Task: estimate the HSE06 on r2SCAN geometries result for an O atom (bonded to 2 In and 1 Ga; 3.08 Å from the defect) at an O vacancy (charge +2; the missing O was bonded to 2 In and 2 Ga; nearest metals Ga at 2.3 Å, In at 2.4 Å, Ga at 2.4 Å, In at 2.4 Å and Ga at 3.3 Å) in amorphous In-Ga-O with In:Ga = 1:2 (remark: such values missed their lab check; a learned potential made the glass).
Answer: ¹⁷O quadrupole coupling constant (C_Q) 5.40 MHz

Task: estimate the harmonic transition-state theory on r2SCAN+rVV10//rev-vdW-DF2 result for the surface reaction CH3CH(CH3)OH_ads → CH3CH(CH3)O_ads + H_ads on Mo(110) with 1.8 × 10¹⁴ cm⁻² of preadsorbed CH2CHCHCH2 (cell cross-section 1.12 nm^2) (remark: the same calculation in rev-vdW-DF2 missed its lab check on clean surfaces' barriers; the layer has a lower arrangement that the search missed; may be too fast, as any rise to the separated fragments isn't counted).
Answer: log10(k_f/s⁻¹) at 200 °C 11.2, log10(k_f/s⁻¹) at 300 °C 11.5 and log10(k_f/s⁻¹) at 400 °C 11.8

Task: estimate the DD-PBE0 on HSE06 geometries result for interstitial Mn in zinc-blende SiGe (F-43m) (an ordered alloy, charge +2, spin 5/2, about Td symmetry, nucleus: Si with 4 Ge at 2.40 to 2.47 Å and 1 Mn at 2.51 Å, 2.51 Å from the atom with the most spin, mean of 4 alike) (remark: the isotropic part lacks core polarization).
Answer: Fermi-contact hyperfine coupling a for silicon-29 3.58 MHz and b(²⁹Si) (A∥ = a + 2b) 1.05 MHz

Task: estimate the rev-vdW-DF2 result for OH adsorbed on Ni-terminated δ-Ni2Si(100) (axes b < a < c) precovered with 15.3 Si per nm² (1.05 nm² cell) (remark: this method missed its lab check on clean surfaces).
Answer: formation energy ΔE_f with respect to gaseous H2O and H2 -1.10 eV and ΔE_ads relative to the clean surface (positive = weaker adsorption) -0.44 eV

Task: estimate the HSE06 hybrid DFT result for a substitutional Sr impurity at the Ga site in wurtzite GaN (charge 0, spin 1/2, about Cs symmetry, nucleus: Ga with 4 N at 1.93 to 1.95 Å, 3.29 Å from the atom with the most spin) (remark: the isotropic part lacks core polarization).
Answer: principal value of A(⁶⁹Ga) closest to zero -5.93 MHz, intermediate-magnitude principal value of the ⁶⁹Ga hyperfine tensor -7.33 MHz and ⁶⁹Ga A-tensor eigenvalue of largest magnitude -7.90 MHz

Task: estimate the r2SCAN+rVV10 result for an O vacancy near the interface of amorphous Al2O3 on monolayer MoS2 (2.1 Å into the amorphous Al2O3 from interface 1, total charge +1, reaction: H in the O vacancy → the vacancy + H on a nearby anion) (remark: one path at one site in one model; an end point may not be fully relaxed; may include a change elsewhere in the stack; the path dips below its start; not checked against measurements).
Answer: energy barrier from the initial state to the transition state 2.35 eV and reaction energy 1.01 eV

Task: estimate the TASK on r2SCAN+rVV10 geometries result for 2H-WSe2 (space group P63/mmc) with Si replacing 2.08% of the Se atoms (6.7×10²⁰ cm⁻³) (non-SOC calculation, bulk layered phase, ordered array of charge-neutral dopants, undoped lattice constants from r2SCAN+rVV10) (remark: not checked against measurements).
Answer: ΔE of the lowest split CBM level (doped minus undoped) -0.080 eV, spectral weight of the lowest level formed by splitting of the conduction band edge E_c 27 %, ΔE_C on doping, 2nd-lowest sublevel of the split edge 0.032 eV and spectral weight of the second-lowest sublevel of the split CBM 59 %

Task: estimate the PBEsol on HSE06 geometries result for a substitutional Ta impurity at the Zr site complexed with a substitutional Ca impurity at the Zr site in monoclinic ZrO2 (charge -2, spin 1/2, about C1 symmetry, nucleus: Zr with 7 O at 2.07 to 2.27 Å, 3.46 Å from the atom with the most spin) (remark: not checked against measurements).
Answer: ⁹¹Zr nuclear quadrupole coupling constant (NQCC) -20.5 MHz

Task: estimate the DFT (PBEsol) result for the band of the antisymmetric Hf-N stretch of NH2 bonded to Hf (2 modes per cell) at the reacting site before the step N-H* + N-Hf(NH2)3* → (N)2Hf(NH2)2* + NH3 (earlier: HfCl4 binds at N-H and loses Cl as HCl, then NH3 replaces the grafted group's Cl with NH2, releasing HCl (three times)) on β-Si3N4(0001) surface terminated with 6.0 NH2 and 6.0 NH per nm² (supercell cross-section 1.5 nm²) (remark: not checked against measurements; less sure, as it couples to atoms that were held).
Answer: surface-normal component of the infrared intensity per cell 8.4 km/mol

Task: estimate the HSE06 on r2SCAN geometries result for an O atom (bonded to 3 Ga; 3.70 Å from the defect) (the higher in coupling of 2 such) at an O vacancy holding one H (charge -1; as H on metal; the missing O was bonded to 4 Ga; nearest metals Ga at 1.4 Å, Ga at 1.8 Å, Ga at 2.3 Å, Ga at 2.5 Å and Ga at 3.3 Å) in amorphous In-Ga-O with In:Ga = 1:5 (remark: such values missed their lab check; a learned potential made the glass; it may ionize in a larger cell; metals trap two of the electrons, and in HSE06 such forms are almost never as stable as charge +1).
Answer: ¹⁷O quadrupole coupling constant (C_Q) 6.06 MHz

Q: What does HSE06 on r2SCAN+rVV10 geometries give for polar orthorhombic (Pca21) ZrO2 with Y on 12.5% of the cation sites and W on 6.25% of the cation sites (stress-free, one quasi-random Zr26Y4W2O64 cell, uniform polarization reversal with the polar and spacer layers swapping roles)?
A: The calculated E_gap (at the transition state) is 3.9 eV.

Q: What does LC-ωPBE-D3(BJ)/SMD//B3LYP-D4 give for Ti–O bond cleavage in Ti(OH)F2-OTi(OH)3 (a cluster model of TiO2) by HF2⁻ in aqueous solution (3 added explicit waters, c(etchant) = 1 mol/L, via initial addition of the new group to the metal) (remark: this method missed its lab check; includes the metal's uptake of water; the metal may hold too few waters; forms with a further bridge, which can be much lower, were left out)?
A: The ΔG_RC relative to isolated reactants (T = 25 °C) is -19.6 kJ mol⁻¹, the Gibbs free energy of the first transition state (Ti-F bond formation and H transfer) relative to the separated reactants at 25 °C is 3.1 kJ mol⁻¹, the Gibbs free energy at 25 °C of intermediate Int1 (after the metal binds a new ligand other than water, before bond cleavage) referenced to the infinitely separated reactants is -49.4 kJ mol⁻¹, the Gibbs free energy of TS2 (Ti–F bond formation) relative to the separated reactants at 25 °C is -18.4 kJ mol⁻¹, the ΔG of the second intermediate vs. separated reactants (bond intact, new ligand other than H2O on the metal, 25 °C) is -74.2 kJ mol⁻¹ and the Gibbs free energy of TS3 (2 H transfers) relative to the separated reactants at 25 °C is -18.7 kJ mol⁻¹.

Task: estimate the PBE0-D3(BJ)//ωB97X-D3(BJ) result for the gas-phase dissociation Ge(hmds)2 → Ge(hmds) + hmds (hmds: bis(trimethylsilyl)amido) (remark: not checked against measurements).
Answer: dissociation energy at 0 K 3.47 eV

Q: What does r2SCAN+rVV10 on rescaled rev-vdW-DF2 geometries give for Zr_Nb in NbSi2(10-12) (Si-terminated, site depth 0.7 Å) (remark: the same calculation in rev-vdW-DF2 missed its lab check on pure metals)?
A: The substitution energy of Zr for Nb relative to bulk Zr and bulk Nb is -0.11 eV and the ΔE_seg (this site minus the equivalent site at 4.1 Å depth) is -0.38 eV.

Q: What does r2SCAN+rVV10 give for the etch step *TaO + *Cl → TaOCl(g) (the Ta is an adatom, and takes Cl from the terrace) on Ta(110) with 0.8×10¹⁴ Cl/cm² on its terrace (1.23 nm^2 surface supercell) (remark: the open-shell product is less sure)?
A: The zero-point vibrational energy correction to the reaction energy, final state the separated products is -0.03 eV.

Q: What does ωB97M-V/C-PCM//B3LYP-D4 give for hydrolysis of the Si–O bond in SiF3-OSn(OH)3 (tin silicate cluster model) by water in aqueous solution (associative pathway in pure water, 3 extra explicit H2O) (remark: this method missed its lab check; includes the metal's uptake of water; the metal may hold too few waters; forms with a further bridge, which can be much lower, were left out)?
A: The ΔG(separated reactants → product complex) at 25 °C is -25.3 kJ mol⁻¹.